Calculated properties

[r²SCAN + Boltzmann transport] MoPt2-type WPt2 (remark: this method missed its lab check): phonon-limited electron mean free path at 295 K along the a axis, calculated as ρλ divided by the phonon-limited resistivity = 5.54 nm, electron mean free path in the b direction at 295 K, as the ρλ product over the electron-phonon resistivity = 5.73 nm, c-axis electron mean free path at 295 K, ρλ/ρph = 5.26 nm, λe along a (current-weighted, T = 295 K) = 7.53 nm, current-weighted average electronic mean free path in the b direction at 295 K = 6.15 nm, current-weighted electron mean free path along the c axis at 295 K = 6.11 nm